DFT results

RPBE//rev-vdW-DF2 predicts that the reaction Cu(P(CH3)3)(acac)(g) + 3 Al(CH3)3(g) → CuAl2(s) + Al(acac)(CH3)2(g) + P(CH3)3(g) + 7 CH3(g) (acac: acetylacetonate) (remark: this method missed its lab check, putting depositions too far uphill) has an electronic contribution to the reaction energy of 9.22 eV, a Gibbs reaction energy at 200 °C, all gases at 1 bar each of 5.64 eV, a Gibbs reaction energy at 300 °C, all gases at 1 bar each of 5.02 eV and a Gibbs reaction energy at 400 °C, all gases at 1 bar each of 4.41 eV.
r2SCAN+rVV10 predicts that the band of the Si-O stretch of OH bonded to Si and Zr (one mode per cell) at the reacting site after the step Zr-O-H* + Hf(NMe2)4 → Zr-O-Hf(NMe2)3* + HNMe2 (earlier: ZrCl4 binds at O-H and loses Cl as HCl, then H2O replaces the grafted group's Cl with OH, releasing HCl (three times)) on SiO₂(101) (α-cristobalite, 4.9 single silanols/nm²) (A_cell = 1.6 nm²) (remark: such values missed their lab check in r2SCAN+rVV10; the product may have lower forms) has a ν̃_harm of 864 cm^-1 and a harmonic frequency with H replaced by D of 870 cm^-1.
ωB97M-V/C-PCM//B3LYP-D4 predicts that the aqueous cleavage of the Si-Ge bond of SiH2(GeH3)-GeH3 (a cluster model of SiGe) by F⁻ with NH4⁺ (3 further explicit waters, etchant at 1 mol/L, its parts already together, associative path) (remark: this method missed its lab check; the change with temperature is unreliable; ωB97M-V's barriers for Ge and SiGe are far above those from measured etch rates) has a decadic logarithm of the Eyring–Polanyi rate per bond in s⁻¹ at 80 °C with the pre-formed etchant complex at 1 mol dm⁻³ of -0.4.
r2SCAN ΔSCF gives a S-for-N substitution complexed with a S-for-N substitution (SN–SN) in 2H-aluminum nitride (charge 0, atom: Al with 2 N at 1.86 to 1.87 Å, 2 S at 2.22 to 2.42 Å and 2 Al at 2.45 to 2.63 Å, 2.2 Å from the defect) (remark: such values missed their lab check, which had only other elements) an Al 2p binding energy shift with respect to the pristine bulk of -1.35 eV, an initial-state term of ΔEB(Al 2p) (defective minus perfect crystal) of -0.82 eV and a core-hole screening component of the aluminum 2p XPS chemical shift vs. the defect-free crystal of -0.53 eV.